DFT results

Compound	Space group	Case	Theory	Result
Lu3TaO7	Cmmm	-	SevenNet-l3i5 (machine-learned potential)	G_VRH 90.65 GPa; Hill-averaged Young's modulus 230.3 GPa; isotropic Poisson ratio (VRH) 0.270; longitudinal sound velocity vl (polycrystalline) 5.509 km/s; aggregate shear-wave velocity VS 3.091 km/s; Debye temperature (elastic) 435.4 K
SnHfS3	Pnma	uniaxially strained by -1% along [010]	RPBE	calculated Eg^dir 0.894 eV